Crystal; System; Method; Remark; Computed dopant-induced band-gap change ΔEg between host-derived band edges [eV]
InP (F-43m) with Ca on 6.25% of the In sites (1.2×10²¹ cm⁻³); periodic array of neutral dopants, at the undoped r2SCAN+rVV10 lattice, no spin-orbit coupling; LAK on r2SCAN geometries; the same calculation in HSE06 missed its lab check; 0.141